Calculations on orthorhombic ordered PbS0.25Se0.5Te0.25 (Cmmm) with MS1 (remark: doubtful: it includes the strain energy of another functional's geometry) yield an energy of formation of -0.5 eV/atom.
Calculations on Hg3ZnSeTe3 (Cm) with r2SCAN (remark: without LO-TO splitting) yield a top optical phonon of 185 cm-1.
With PBEsol, we obtain for tetragonal FePd2Cu intermetallic (P4/mmm) (uniaxially strained by +0.75% along [001]) a lowest optical phonon at the zone centre (negative if imaginary) of 108.7 cm⁻¹.
Calculations on Li2GeSe3 (Cc) with HISS yield a calculated band gap of 3.1 eV.
With PBEsol, we obtain for tetragonal ordered SrMo2Si0.5Ge1.5C (I4mm) a bulk modulus of 146 GPa.
Calculations on MnPd2Pt (P4/mmm) with r2SCAN+SOC yield a density of states within about 0.2 eV of the Fermi level of 0.825 states/eV per atom, a largest spin moment on one atom of 4.097 μB and a largest orbital moment on one atom, in size of 0.016 μB.
Calculations on CsKLi2Te2 (P-3m1) with vdW-DF yield an energy of formation of -1.2 eV/atom.
With r2SCAN+SOC, we obtain for Ta2AsP (Pmc21) (on the lattice of Mo2AsP) a density of states within about 0.2 eV of the Fermi level of 0.260 states/eV per atom.